formula & system & method & remark & result \\
\hline
reaction Rh(Me-amd)(CO)2* + H* → Rh(CO)2* + HMe-amd* on Al/Rh-terminated RhAl(110) & HMe-amd: N,N'-dimethylacetamidine, Me-amd: N,N'-dimethylacetamidinate & rev-vdW-DF2 & the saddle is only one stage's, and another may be higher; DFT didn't follow the whole path & TS Rh···N distance (bond cleavage) 2.12 Å; forming N-H bond distance at the TS 1.51 Å; TS imaginary mode frequency with a frozen slab (absolute value) 702 cm-1; net Bader charge on the adsorbate in the activated complex -0.79 e; zero-point energy contribution to the forward activation barrier -0.05 eV \\
the reaction Rh(Me-amd)* → Rh* + Me-amd* on Rh(111) & Me-amd: N,N'-dimethylacetamidinate & rev-vdW-DF2 & the saddle has no imaginary mode on a rigid slab & TS Rh···N distance (bond cleavage) 2.93 Å; net Bader charge on the adsorbate in the activated complex -0.26 e; zero-point energy contribution to the forward activation barrier -0.02 eV \\
reaction Rh(CH3NC(CH2)NCH3)(CO)2* → Rh(CO)2* + CH3NC(CH2)NCH3* on Si-terminated MnP-type RhSi(011) (axes b < a < c) & - & rev-vdW-DF2 & - & TS Rh···N distance (bond cleavage) 2.92 Å; TS imaginary mode frequency with a frozen slab (absolute value) 57 cm-1; net Bader charge on the adsorbate in the activated complex -1.73 e; zero-point energy contribution to the forward activation barrier -0.03 eV \\